Al (Fm-3m)
functional: rVV10
density of states within about 0.4 eV of the Fermi energy: 0.400 states/eV per atom

Hf₃As₂S₃ (P6̄2m)
functional: DFT (r2SCAN)
density of states within about 0.4 eV of the Fermi energy: 0.135 states/eV per atom